Simulation summary

bare W(110), reaction ZrCl4 → ZrCl3* + Cl* at a full inhibitor layer of aniline (bound by aniline → C6H6N* + ½ H2; 2.7 per nm²), 1.48 nm² cell, gas at 10 Pa by transition-state theory on r²SCAN+rVV10 (remark: not checked against measurements; with estimated vibrations) → log10 of the forward rate per site in s⁻¹, ignoring the reverse reaction (250 °C) 4.2
Ru(EtCp)(NC4H4)-exposed amorphous SiO$_2$ (4.1 OH·nm⁻²) carrying O-Ru(EtCp)* from reaction with O-H*, with pyrrole released, reaction Ru(EtCp)* + H2 → RuH(EtCp)* + H* (with that H on an atom that held the fragment), 1.45 nm² slab cell, gas phase at 10 Pa by transition-state theory on optB88-vdW//r²SCAN+rVV10 (remark: not checked against measurements; no saddle was found; one patch of a glass that a learned potential made; the precursor's own reaction is doubtful; the slab has a lower form) → log10 of the forward rate per site in s⁻¹, ignoring the reverse reaction (250 °C) -3.7
bare TiN(100), reaction [C6H5S]* + MoCl5 → Cl* + [C6H5S]MoCl4* at a full inhibitor layer of benzenethiol (bound by PhSH → C6H5S* + ½ H2; 2.8 per nm²), 1.78 nm² cell, gas at 10 Pa by transition-state theory on rev-vdW-DF2//r²SCAN+rVV10 (remark: not checked against measurements; from a constrained structure, not a true saddle; no saddle was found; with estimated vibrations) → log10 of the forward rate per site in s⁻¹, ignoring the reverse reaction (400 °C) 4.1
clean Co(0001), reaction HfCl4 → HfCl3* + Cl* at a full inhibitor layer of trimethoxy(propyl)silane (bound by Si(nPr)(OMe)3 → SiC6H15O3* + ½ H2; 1.4 per nm²), 1.47 nm² slab cell, gas phase at 10 Pa by transition-state theory on optB88-vdW//r²SCAN+rVV10 (remark: not checked against measurements; a higher saddle may lie on the way; no saddle was found; the products lie above the transition state; with estimated vibrations) → log10 of the forward rate per site in s⁻¹, ignoring the reverse reaction (250 °C) 3.4
clean Ru(10$\bar{1}$0), reaction MoCl5 → MoCl4* + Cl* at a full inhibitor layer of aniline (bound by aniline → C6H6N* + ½ H2; 3.3 per nm²), less one molecule per cell,, 0.92 nm² slab cell, gas phase at 10 Pa by transition-state theory on rev-vdW-DF2//r²SCAN+rVV10 (remark: not checked against measurements; its electronic state is in doubt; r2SCAN+rVV10's magnetism here may be an artefact; the inhibitors move aside, over an unknown barrier; with estimated vibrations) → log10 of the forward rate per site in s⁻¹, ignoring the reverse reaction (400 °C) 4.1